Compound & Case & Functional & Remark & Quadrupole coupling eQVzz/h of ²⁷Al [MHz] & Net spin on the atom (in its Voronoi cell) [electrons] \\
\hline
theta-alumina & H_i defect, charge 0, spin 1/2, about Cs symmetry, nucleus: Al with 6 O at 1.83 to 2.01 Å, 4.29 Å from the atom with the most spin & DD-PBE0 on HSE06 geometries & this charge is never the stable one & 4.28 & 0.005 \\